DFT results

crystal  symmetry  functional  result
Ca₂Mg  P4/mmm  r²SCAN  interband ε2 (0.5 eV) 57; interband ε2 (0.75 eV) 22; interband ε2 (1 eV) 20; interband ε2 (1.25 eV) 10; interband ε2 (1.5 eV) 6.7; interband ε2 (2 eV) 4.1
Pd6Sn2Sb  P-62m  r²SCAN  interband ε2 (0.5 eV) 46; interband ε2 (0.75 eV) 50; interband ε2 (1 eV) 39; interband ε2 (1.25 eV) 28; interband ε2 (1.5 eV) 23; interband ε2 (2 eV) 19
La₅Mg  P-62m  r²SCAN  interband ε2 (3 eV) 8.2; interband ε2 (5 eV) 3.1
WPt₅Zn₄  P4/mmm  r²SCAN  interband ε2 (3 eV) 11; interband ε2 (5 eV) 7.7
Au₃In₂Bi₂  C2/m  r2SCAN+rVV10  interband ε2 (0.5 eV) 139; interband ε2 (0.75 eV) 92; interband ε2 (1 eV) 65; interband ε2 (1.25 eV) 54; interband ε2 (1.5 eV) 35; interband ε2 (2 eV) 21
SrPtAuAl₂  P4/nmm  r²SCAN  interband ε2 (0.5 eV) 92; interband ε2 (0.75 eV) 61; interband ε2 (1 eV) 42; interband ε2 (1.25 eV) 34; interband ε2 (1.5 eV) 23; interband ε2 (2 eV) 12
CoNiZn2  P4/mmm  r²SCAN  interband ε2 (0.5 eV) 72; interband ε2 (0.75 eV) 67; interband ε2 (1 eV) 42; interband ε2 (1.25 eV) 41; interband ε2 (1.5 eV) 32; interband ε2 (2 eV) 16
half-Heusler MgCuBi  F-43m  r²SCAN  interband ε2 (3 eV) 27; interband ε2 (5 eV) 7.3
Pd₃VTe₄  P-43m  r2SCAN+rVV10  interband ε2 (0.5 eV) 47; interband ε2 (0.75 eV) 18; interband ε2 (1 eV) 18; interband ε2 (1.25 eV) 25; interband ε2 (1.5 eV) 16; interband ε2 (2 eV) 8.3
IrGe  Pnma  r²SCAN  interband ε2 (3 eV) 13; interband ε2 (5 eV) 12
Au₂GeSb  R-3m  r²SCAN  interband ε2 (3 eV) 7.7; interband ε2 (5 eV) 3.3
Ta₃Ag  Cmmm  r²SCAN  interband ε2 (0.5 eV) 67; interband ε2 (0.75 eV) 54; interband ε2 (1 eV) 52; interband ε2 (1.25 eV) 38; interband ε2 (1.5 eV) 32; interband ε2 (2 eV) 18
Ca₂Pd₂Al  Immm  r²SCAN  interband ε2 (0.5 eV) 100; interband ε2 (0.75 eV) 47; interband ε2 (1 eV) 26; interband ε2 (1.25 eV) 16; interband ε2 (1.5 eV) 10; interband ε2 (2 eV) 8.5
CaPdZnGe₂  I-4m2  r²SCAN  interband ε2 (0.5 eV) 27; interband ε2 (0.75 eV) 32; interband ε2 (1 eV) 24; interband ε2 (1.25 eV) 14; interband ε2 (1.5 eV) 11; interband ε2 (2 eV) 14
monoclinic cobalt diantimonide  -  r²SCAN  interband ε2 (3 eV) 31; interband ε2 (5 eV) 9.9
BaCu₆Sn₂  P4/mmm  r²SCAN  interband ε2 (0.5 eV) 70; interband ε2 (0.75 eV) 38; interband ε2 (1 eV) 32; interband ε2 (1.25 eV) 26; interband ε2 (1.5 eV) 22; interband ε2 (2 eV) 16